Calculated properties

transition-state theory on optB88-vdW//r2SCAN+rVV10 gives the reaction O-H* + Ru(dmbd)(CO)3 → O-Ru(CO)3(dmbd·H)* (Ru(dmbd)(CO)3 = tricarbonyl(2,3-dimethylbutadiene)ruthenium) at a full inhibitor layer of (dimethylamino)trimethylsilane (bound by SiMe3(NMe2) + H* → SiC3H9* + C2H7N; 2.8 per nm²), less one molecule per cell, on amorphous SiO2 film surface with an areal OH density of 4.1/nm² (1.45 nm² supercell, gas pressure 10 Pa) (remark: not checked against measurements; one patch of a glass that a learned potential made; the slab has a lower form; with estimated vibrations) an Ea(from adsorbed state, 250 °C) in the Arrhenius rate law of 2.12 eV, a log10 of the first-order rate constant for reaction of the adsorbed species, in s⁻¹, at 250 °C of -9.3, a log10 of the backward rate constant (s⁻¹) at 250 °C of 1.5 and a log10 of the gross forward rate per site in s⁻¹ at 250 °C, not corrected for the reverse reaction of -16.4.